Q: What does SevenNet-l3i5 (machine-learned potential) give for CeB₆ (space group Pm-3m) (-0.5% uniaxial strain along [111])?
A: The E_strained − E_unstrained is 0.125 meV per atom and the uniaxial stress (tension positive) is -0.805 GPa.

Task: estimate the PET-OMAD-S (machine-learned potential) result for Cs₂Pb₂Cl₃Br₃ (space group P-4m2) (+1% biaxial strain in the (001) plane).
Answer: E_strained − E_unstrained 1.230 meV per atom and ⟨σ_∥⟩ (tension positive) 0.521 GPa

Q: What does rVV10 give for Hf₃Zr₂S₃Se₇ (space group P3m1) (+1.5% biaxial strain in the (0001) plane, other dimensions held)?
A: The E_strained − E_unstrained is 4.950 meV per atom and the ⟨σ_∥⟩ (tension positive) is 2.025 GPa.

Q: What does rigid-ion Morse (force field) give for rutile SnO2 (space group P42/mnm) (+1.2% shear strain between [001] and [100])?
A: The E_strained − E_unstrained is 0.675 meV per atom and the τ is 1.505 GPa.

Q: What does SevenNet-l3i5 (machine-learned potential) give for an ultrathin sheet of ordered MoS₁.₅Se₀.₅ (+1% biaxial strain in its plane)?
A: The E_strained − E_unstrained is 2.644 meV per atom and the mean in-plane stress (σ_xx + σ_yy)/2 (negative in compression) is 1.398 N/m.

Q: What does Tersoff (force field) give for Si₂C₃ (space group I-4m2) (+2.4% uniaxial strain along [001], other dimensions held)?
A: The E_strained − E_unstrained is 7.511 meV per atom and the uniaxial stress (tension positive) is 10.49 GPa.

Q: What does DFT (PBEsol) give for Ga2ScInO6 (space group R3) (-2% biaxial strain in the (0001) plane)?
A: The E_strained − E_unstrained is 10.76 meV per atom and the ⟨σ_∥⟩ (tension positive) is -8.064 GPa.

Task: estimate the PBE+D3(BJ) result for β-BiI (+1.5% uniaxial strain along [100]).
Answer: E_strained − E_unstrained 0.378 meV per atom and uniaxial stress (tension positive) 0.210 GPa

Task: estimate the vdW-DF-cx result for BaSe₃ (space group P-42₁m) (+1.5% biaxial strain in the (001) plane).
Answer: E_strained − E_unstrained 3.070 meV per atom and ⟨σ_∥⟩ (tension positive) 1.185 GPa

Q: What does PET-MAD-S 1.6 (machine-learned potential) give for ordered Cd₀.₅Hg₀.₅Se (space group P3m1) (-4.5% biaxial strain in the (11-20) plane, other dimensions held)?
A: The E_strained − E_unstrained is 42.18 meV per atom and the ⟨σ_∥⟩ (tension positive) is -5.341 GPa.

Task: estimate the DFT (PBE) result for BC₂P (space group P222₁) (-3.6% uniaxial strain along [100], other dimensions held).
Answer: E_strained − E_unstrained 18.91 meV per atom and uniaxial stress (tension positive) -20.21 GPa

Q: What does Tersoff (force field) give for zinc-blende Si₀.₅Ge₀.₅ (space group F-43m) (+2.4% biaxial strain in the (110) plane)?
A: The E_strained − E_unstrained is 13.87 meV per atom and the ⟨σ_∥⟩ (tension positive) is 4.188 GPa.